DFT results

amorphous SiO2 surface carrying 4.1 × 10¹⁴ OH/cm², band of the rock of CH3 bonded to N (the 3rd highest in wavenumber of 3 such; 4 modes per cell) at the reacting site before the step O-H* + O-Hf(C5H5)(NMe2)2* → (O)2Hf(C5H5)(NMe2)* + HNMe2 (earlier: HfCp(NMe2)3 binds at O-H and loses NMe2 as HNMe2), 1.5 nm² cell
functional: PBEsol
remark: not checked against measurements; one small patch, and a learned potential made the glass; rough, from few k-points
infrared intensity (per cell, summed over both in-plane directions): 9.1 km/mol

Si(001)-(2×1):Cl surface, band of the umbrella of GeH3 bonded to Ge (one mode per cell) at the reacting site after the step GeH4(g) + Cl* → GeH3* + HCl(g) (at a surface Ge atom next to Si), 2.4 nm² cell
functional: PBEsol
remark: not checked against measurements; the product may have lower forms; rough, from few k-points
infrared intensity (per cell, summed over both in-plane directions): 90 km/mol

β-Si3N4(0001) surface terminated with 6.0 NH2 and 6.0 NH per nm², band of the C-H stretch of CH bonded to two C and Hf (5 modes per cell) at the reacting site after the step N-H* + HfCp(NMe2)3 → N-Hf(C5H5)(NMe2)2* + HNMe2, 1.5 nm² cell
functional: r2SCAN+rVV10
remark: not checked against measurements; the product may have lower forms
infrared intensity (per cell, field normal to the surface): 3.6 km/mol